Simulation summary

monoclinic Zn3Nb4Ti2C3 (space group C2/c, no. 15)
functional: r2SCAN
field gradient Vzz (Ti): 1.50 ×10²¹ V/m²
field gradient's asymmetry (Ti): 0.41
quadrupole coupling size (Ti): 8.95 MHz
highest NQR line (Ti): 1.88 MHz

monoclinic MoCuO3F2 (space group P2_1/m, no. 11)
functional: r2SCAN+U
volume: 13 Å³ per atom

orthorhombic Al5Pt3Sr (space group Cmcm, no. 63)
functional: r2SCAN
remark: metallic, and in good metals electrons carry most of the heat
bulk over shear modulus: 2.47
longitudinal sound speed: 4.67 km/s
transverse sound speed: 2.40 km/s
mean sound speed: 2.68 km/s
Debye temperature: 301 K
minimum lattice thermal conductivity: 0.75 W/(m K)

monoclinic AlCa3P3 (space group P2_1/c, no. 14)
functional: r2SCAN
elastic constant (C46): 1.5 GPa

orthorhombic Ru2MnCr (space group Amm2, no. 38)
functional: r2SCAN
electrons per atom (filled shells, Cr 3d): 5.0
band centre from the Fermi level (filled shells, Cr 3d): -2.27 eV
electrons per atom (filled shells, Mn 3d): 5.6
band centre from the Fermi level (filled shells, Mn 3d): -2.90 eV
electrons per atom (filled shells, Ru 4d): 7.3
band centre from the Fermi level (filled shells, Ru 4d): -2.84 eV

tetragonal Cu2Ca3O4Br2 (space group I4/mmm, no. 139)
functional: r2SCAN+rVV10
electron effective mass: 1.10 electron masses

AgCuGeSe3 (space group Cc)
functional: r2SCAN
field gradient Vzz (Ge): -6.94 ×10²¹ V/m²
field gradient's asymmetry (Ge): 0.79
quadrupole coupling size (Ge): 32.9 MHz
highest NQR line (Ge): 5.20 MHz

cubic Fr2LiCmI6 (space group Fm-3m, no. 225)
functional: HSE06
computed band gap: 4.0 eV

Sc5Ge2Bi (space group I4/mcm)
functional: r2SCAN
states at the Fermi level per eV per atom of its element (Sc 3d): 0.95
states at the Fermi level per eV per atom of its element (Ge 4s): 0.004
states at the Fermi level per eV per atom of its element (Ge 4p): 0.13
states at the Fermi level per eV per atom of its element (Bi 6s): 0.003
states at the Fermi level per eV per atom of its element (Bi 6p): 0.043

Ti4RuS8 (space group C2/m)
functional: r2SCAN
colour CIELAB (L*): 68
colour CIELAB (a*): -4
colour CIELAB (b*): 2
colour CIELAB (C*): 5

monoclinic SnAg3Cl7 (space group Cm, no. 8)
functional: r2SCAN+rVV10 shifted to the HSE06 gap
refractive index at long wavelengths: 2.00
electronic permittivity: 3.99
refractive index at 589 nm: 2.09
birefringence at long wavelengths: 0.047
birefringence at 589 nm: 0.067
onset of direct absorption at 1 per μm: 2.51 eV

alpha-Zn2BaP2
functional: r2SCAN
formation energy: -0.8 eV per atom

orthorhombic In2MgSc (space group Cmcm, no. 63)
functional: r2SCAN
field gradient Vzz (Sc): 1.41 ×10²¹ V/m²
field gradient's asymmetry (Sc): 0.50
quadrupole coupling size (Sc): 7.51 MHz
highest NQR line (Sc): 1.57 MHz
field gradient Vzz (Mg): 0.43 ×10²¹ V/m²
field gradient's asymmetry (Mg): 0.92

ZrPd6Au2 (space group P42/mnm)
functional: r2SCAN
interband ε2 (0.5 eV): 51
interband ε2 (0.75 eV): 31
interband ε2 (1 eV): 26
interband ε2 (1.25 eV): 26
interband ε2 (1.5 eV): 27
interband ε2 (2 eV): 23

cubic Pd3BaS4 (space group Pm-3n, no. 223)
functional: r2SCAN
mean Bader basin volume (Ba): 21.1 Å³
mean Bader basin volume (Pd): 19.4 Å³
mean Bader basin volume (S): 20.5 Å³

orthorhombic ZrYSi2 (space group Amm2, no. 38)
functional: r2SCAN
mean Bader basin volume (Y): 15.2 Å³
mean Bader basin volume (Zr): 17.1 Å³
mean Bader basin volume (Si): 22.9 Å³